First-principles data

We ran DFT-HSE06 on Mn substituting for V (site 2 of 3) in V7Ir in I4/mmm (1 in 28) and found that its density of electronic states g(E) within roughly 0.4 eV on either side of the Fermi level is 0.675 states/eV per atom. When monoclinic FeCo2Pd2 in Cm is calculated with DFT-PBEsol, the a is 4.571 angstrom, the cell parameter along the b axis is 2.632 angstrom, the c-axis length is 10.56 angstrom, the calculated density is 10.23 g cm⁻³, the mean nearest-neighbor separation is 2.484 angstrom and the Pd–neighbour distance averaged over the 12 closest atoms is 2.628 angstrom.